ordered W0.5Mo0.5Se2, two-dimensional crystal, biaxial in-plane strain ε = +1%
functional: GFN1-xTB (tight binding)
ΔE vs. the undeformed cell: 2.101 meV/atom
average in-plane stress (tensile positive): 1.038 N/m

Cl2NbS2 in C2/m, monoclinic, ε_[100] = -0.8%, uniaxial
functional: MACE-MPA-0+D3(BJ) (machine-learned potential)
ΔE vs. the undeformed cell: 0.369 meV/atom
σ_uniaxial (tensile > 0): -0.679 GPa

2H-S2Sn, (0001) biaxial strain, ε = +2%
functional: PET-OMAD-S+D3(BJ) (machine-learned potential)
ΔE vs. the undeformed cell: 7.224 meV/atom
avg. in-plane stress (+ = tension): 2.654 GPa

O6PbSrTi2 in Pmm2, orthorhombic, ε_[010] = +2.4%, uniaxial
functional: PBE
ΔE vs. the undeformed cell: 3.045 meV/atom
σ_uniaxial (tensile > 0): 2.503 GPa

GeSi3 in Pmc21, +2.25% shear strain between [001] and [100]
functional: PET-MAD-S 1.6 (machine-learned potential)
ΔE vs. the undeformed cell: 1.290 meV/atom
shearing stress (τ): 0.936 GPa

As3Ga2In2P in P3m1, trigonal, (10-10) biaxial strain, ε = +2%
functional: PBEsol
ΔE vs. the undeformed cell: 7.177 meV/atom
avg. in-plane stress (+ = tension): 2.401 GPa

AlAsInSb in P3m1, trigonal, under biaxial strain of +1.5% in the (10-10) plane, other dimensions fixed
functional: LDA
ΔE vs. the undeformed cell: 5.105 meV/atom
avg. in-plane stress (+ = tension): 1.910 GPa

cubic BaTiO3 in Pm-3m, +1.5% shear strain between [001] and [110]
functional: rigid-ion Morse (force field)
ΔE vs. the undeformed cell: 1.175 meV/atom
shearing stress (τ): 1.958 GPa

kesterite-type Cu2S4SnZn, uniaxially strained by -3% along [001], zero transverse strain
functional: PET-OMat-S (machine-learned potential)
ΔE vs. the undeformed cell: 5.245 meV/atom
σ_uniaxial (tensile > 0): -2.793 GPa

Si2GeO6 in C222, -3% biaxial strain in the (100) plane
functional: PBE
ΔE vs. the undeformed cell: 13.17 meV/atom
avg. in-plane stress (+ = tension): -4.725 GPa

Sr2ZrTiO6 in I4/m, -3% biaxial strain in the (110) plane
functional: PET-OMat-S (machine-learned potential)
ΔE vs. the undeformed cell: 27.65 meV/atom
avg. in-plane stress (+ = tension): -11.75 GPa

cubic AlP, (001) biaxial strain, ε = +2%
functional: PET-OMat-S (machine-learned potential)
ΔE vs. the undeformed cell: 6.322 meV/atom
avg. in-plane stress (+ = tension): 2.395 GPa

Ta5HfC3Si3 in Cm, -1% biaxial strain in the (001) plane
functional: PET-MAD-S 1.6 (machine-learned potential)
ΔE vs. the undeformed cell: 3.415 meV/atom
avg. in-plane stress (+ = tension): -3.934 GPa

GaAlPSb in Pmm2, +1% biaxial strain in the (010) plane
functional: PBEsol
ΔE vs. the undeformed cell: 2.042 meV/atom
avg. in-plane stress (+ = tension): 1.335 GPa

GaS in R-3m, +2.4% biaxial strain in the (0001) plane, other dimensions held
functional: r²SCAN+rVV10
ΔE vs. the undeformed cell: 11.24 meV/atom
avg. in-plane stress (+ = tension): 3.286 GPa

La2Sb in I4/mmm, +0.8% biaxial strain in the (001) plane
functional: PET-OMAD-S (machine-learned potential)
ΔE vs. the undeformed cell: 0.932 meV/atom
avg. in-plane stress (+ = tension): 0.589 GPa

Hf2N5NbZr2 in R3m, rhombohedral, (0001) biaxial strain, ε = -3%
functional: SevenNet-0 (machine-learned potential)
ΔE vs. the undeformed cell: 20.25 meV/atom
avg. in-plane stress (+ = tension): -9.314 GPa

Al3C4Ta2 in P6_3/mmc, hexagonal, (11-20) biaxial strain, ε = -1%
functional: MACE-MPA-0 (machine-learned potential)
ΔE vs. the undeformed cell: 2.889 meV/atom
avg. in-plane stress (+ = tension): -4.154 GPa

LiH in Fm-3m, -2% biaxial strain in the (001) plane
functional: PBEsol
ΔE vs. the undeformed cell: 2.611 meV/atom
avg. in-plane stress (+ = tension): -2.232 GPa

h-NSc, ε_[0001] = -3%, uniaxial
functional: revPBE+D3(BJ)-ATM
ΔE vs. the undeformed cell: 14.09 meV/atom
σ_uniaxial (tensile > 0): -12.02 GPa

LaPt5 in P6/mmm, hexagonal, under +1.8% shear between [1-100] and [11-20]
functional: PBE
ΔE vs. the undeformed cell: 1.191 meV/atom
shearing stress (τ): 1.125 GPa

As2In4NP in Pm, monoclinic, ε_[010] = -1.2%, uniaxial
functional: PBEsol+D3
ΔE vs. the undeformed cell: 0.871 meV/atom
σ_uniaxial (tensile > 0): -0.999 GPa

MgSe2Sr in R-3m, rhombohedral, (0001) biaxial strain, ε = +0.75%
functional: PBEsol
ΔE vs. the undeformed cell: 0.791 meV/atom
avg. in-plane stress (+ = tension): 0.718 GPa

CN2Nb6 in P-3m1, trigonal, (0001) biaxial strain, ε = -3%
functional: r2SCAN
ΔE vs. the undeformed cell: 32.69 meV/atom
avg. in-plane stress (+ = tension): -12.73 GPa

HfZr2TiO8 in Cmm2, +1.6% biaxial strain in the (001) plane
functional: PET-MAD-S 1.6+D3(BJ) (machine-learned potential)
ΔE vs. the undeformed cell: 6.771 meV/atom
avg. in-plane stress (+ = tension): 5.485 GPa

baddeleyite-type HfO2, (001) biaxial strain, ε = +3%
functional: PET-OMat-S (machine-learned potential)
ΔE vs. the undeformed cell: 24.73 meV/atom
avg. in-plane stress (+ = tension): 10.93 GPa

ZrVSiGe in Pmm2, -2.4% biaxial strain in the (001) plane
functional: MACE-MPA-0 (machine-learned potential)
remark: doubtful: it relaxed to a cell whose proportions differ from the given one's by over 8%
ΔE vs. the undeformed cell: 9.989 meV/atom
avg. in-plane stress (+ = tension): -3.690 GPa

CNbTa in P3m1, trigonal, ε_[1-100] = -1.2%, uniaxial
functional: PET-OMAD-S (machine-learned potential)
ΔE vs. the undeformed cell: 1.837 meV/atom
σ_uniaxial (tensile > 0): -3.151 GPa

Nb2P3Ta in Cm, monoclinic, under +3% shear between [001] and [010]
functional: PBEsol
ΔE vs. the undeformed cell: 8.927 meV/atom
shearing stress (τ): 6.122 GPa

Bi2FeO6Sc in R3, rhombohedral, under biaxial strain of +2% in the (0001) plane, other dimensions fixed
functional: PET-OMat-S (machine-learned potential)
remark: not the ground state
ΔE vs. the undeformed cell: 9.643 meV/atom
avg. in-plane stress (+ = tension): 5.319 GPa

Hg2S6TeZn5 in R3m, rhombohedral, (0001) biaxial strain, ε = +1%
functional: SevenNet-l3i5 (machine-learned potential)
ΔE vs. the undeformed cell: 1.375 meV/atom
avg. in-plane stress (+ = tension): 0.932 GPa

ordered Ga0.5Al0.5N in P3m1, trigonal, ε_[11-20] = -2.25%, uniaxial
functional: PET-MAD-S 1.6 (machine-learned potential)
ΔE vs. the undeformed cell: 5.562 meV/atom
σ_uniaxial (tensile > 0): -7.402 GPa